Mo3Si (Pm-3n, #223), Mo_Si defect | RPBE + dilute-defect thermodynamics (remark: not checked against measurements) | apparent defect formation energy at 300 °C, stoichiometric composition: 1.71 eV | apparent defect formation energy at 300 °C, 0.2 at.% excess Mo: 0.00 eV | apparent defect formation energy at 300 °C, 0.2 at.% excess Si: 3.42 eV
cerium-doped Hf0.5Zr0.5O2 in the polar Pca2_1 phase, Ce on 6.25% of cation sites, (111) layer biaxially strained by +3%, one Hf15Zr15Ce2O64 quasirandom cell, no configurational averaging | r2SCAN+rVV10 | volume per cation site: 35.19 Å3 | average anion off-centering along the polar direction, relative to the fluorite sites: 0.240 Å | mean in-plane stress (tensile positive): 8.8 GPa
third intermediate in the aqueous cleavage of the Ge-O bond of GeCl3-OGeH3 (a cluster model of GeO2) by F⁻, 3 further explicit waters, etchant at 1 mol/L, associative path; at this point: adduct | B3LYP-D4/C-PCM | distance between the central Ge and the leaving O: 1.997 Å | Ge–F bond distance (new bond): 1.840 Å | bond angle between the newly attached and departing groups: 84 °
cyclo[CCCHCHCHCH] surface species on molybdenum (110) | optB88-vdW//rev-vdW-DF2 (remark: the same calculation in rev-vdW-DF2 missed its lab check) | E_form using CH4 gas and H2 gas as references: 5.02 eV